Calculated properties

With ωB97M-V/SMD//B3LYP-D4 with no outer waters, we obtain for aqueous-phase [Fe(C6H5N3)2(H2O)4]3+ (octahedral, sextet, ligand bound by 2 ring N, protonated at ring N ×2; ligand, in any protonation state: benzotriazole) an intrinsic atomic orbital charge on Fe of 1.96 e, a mean intrinsic atomic orbital charge per benzotriazole ligand of 0.22 e, a mean intrinsic atomic orbital charge per water ligand of 0.15 e, an intrinsic atomic orbital charge on the most positive H of 0.458 e and a spin population on Fe of 4.38.